Within PET-OMat-S (machine-learned potential), a neutral vacancy on the Si sublattice (site 7 of 14) in rhombohedral SnGeSi₁₄ [R3m, No. 160] (pure-element reservoirs, 48-atom supercell) is found to have a formation enthalpy of 3.55 eV.

Neutral antisite vanadium on the Sn sublattice in tetragonal SnV₃ [P4/mmm, No. 123] (32-atom cell, V-rich growth conditions) was studied in DFT-HSE06 (remark: doubtful: it includes the strain energy of another functional's geometry), where its formation enthalpy equals 0.21 eV.

A neutral Fe-on-Ni antisite (site 3 of 3) in Fe3CoPtNi3 [Fmmm] (32-atom cell, from the pure elements) was studied in PET-OMat-S (machine-learned potential), where its formation enthalpy equals 0.28 eV.

Neutral interstitial He in monoclinic Ir₈YSr₃ [Cm, No. 8] (pure-element reservoirs, 36-atom supercell) was studied in DFT-PBEsol, where its formation enthalpy equals 2.53 eV.

Within DFT-r2SCAN, a neutral Te vacancy (site 2 of 4) in Mg3Zn5Se4Te4 [Pm] (32-atom cell, from the pure elements) is found to have a formation enthalpy of 3.45 eV.

Within DFT-r2SCAN, neutral antisite As on the Ni sublattice in tetragonal NiNb₄As [P4/mcc, No. 124] (pure-element reservoirs, 24-atom supercell) is found to have a formation enthalpy of -1.26 eV.

Within DFT-HSE06, a neutral Pt interstitial in cubic Pt₄LaGe₁₂ [Im-3, No. 204] (pure-element reservoirs, 34-atom supercell) (remark: doubtful: it includes the strain energy of another functional's geometry) is found to have a formation enthalpy of -0.41 eV.

A neutral P interstitial in rhombohedral Ga₄InP₂Sb₃ [R3m, No. 160] (pure-element reservoirs, 30-atom supercell) was studied in PET-MAD-S 1.6 (machine-learned potential), where its formation enthalpy equals 2.50 eV.

Within PBEsol+D3, a neutral vacancy on the Cd sublattice (next to 4 Se) in orthorhombic Cd₄Se₃Te [Amm2, No. 38] (pure-element reservoirs, 32-atom supercell) (remark: doubtful: it includes the strain energy of another functional's geometry) is found to have a formation enthalpy of 3.36 eV.

A neutral vacancy on the Y sublattice (11-fold site) in hexagonal NiY₆Sb₂ [P-62m, No. 189] (pure-element reservoirs, 27-atom supercell) was studied in MACE-MPA-0 (machine-learned potential), where its formation enthalpy equals 1.79 eV.

Within r2SCAN+SOC, a neutral vacancy on the Nb sublattice (next to 6 Mo and 2 Nb) in orthorhombic Mo₂WNb₃ [Cmmm, No. 65] (pure-element reservoirs, 24-atom supercell) (remark: doubtful: it includes the strain energy of another functional's geometry) is found to have a formation enthalpy of 4.16 eV.

Within DFT-PBEsol, a neutral As interstitial in hexagonal PtYAs [P6₃/mmc, No. 194] (pure-element reservoirs, 36-atom supercell) (remark: doubtful) is found to have a formation enthalpy of 1.02 eV.